| crystal | space group | system | theory | remark | result |
|---|---|---|---|---|---|
| CdGaAlSe3Te | P1, #1 | - | MACE-MPA-0 (machine-learned potential) | without LO-TO splitting | highest zone-center phonon frequency 323 cm⁻¹ |
| CaGa2S2Te2 | C2, #5 | - | r²SCAN | without LO-TO splitting | highest zone-center phonon frequency 352 cm⁻¹ |
| AuInSn | P63mc, #186 | - | PBEsol | - | lowest optical phonon at the zone centre (negative if imaginary) 34.30 cm⁻¹; resistivity from phonons at 300 K (in the basal plane) 18.64 μΩ cm; resistivity from phonons at 300 K (along c) 26.31 μΩ cm; electron-phonon coupling constant λ 0.865; electrons' mean free path at 300 K 5.204 nm |
| NaNCO | R-3, #148 | constrained to the AgNCO lattice | CAM-B3LYP | - | calculated smallest direct gap 9.325 eV |
| chalcopyrite-type CuPN2 | - | uniaxial ε_[001] = -3.6%, ε_⊥ = 0 | PET-OMat-S+D3(BJ) (machine-learned potential) | - | energy relative to the unstrained cell 12.34 meV/atom; uniaxial stress, positive in tension -11.89 GPa |
| In2GaAsSb2 | P-4m2, #115 | - | r²SCAN | - | formation energy -0.3 eV per atom |
| MgNiPdAl | I4/mmm, #139 | - | WC | - | density of states within about 0.4 eV of the Fermi level 0.438 states/eV per atom |
| Sc4IrAg3 | P4/mmm | - | LDA | - | density of states within about 0.2 eV of the Fermi level 0.841 states/eV per atom |